compound, system, theory, remark, isotropic ¹⁷O hyperfine constant A_iso [MHz], anisotropic part b of the ¹⁷O hyperfine interaction (A∥ = a_iso + 2b) [MHz]
monoclinic HfO2, "Sn_Hf-O_i pair, charge +1, spin 1/2, about C1 symmetry, nucleus: O with 1 O at 1.37 Å and 2 Hf at 2.16 to 2.55 Å, part of the defect and with the most spin", r²SCAN on HSE06 geometries, in a test radical the isotropic part was over 25% off the all-electron value, -69.8, -93.2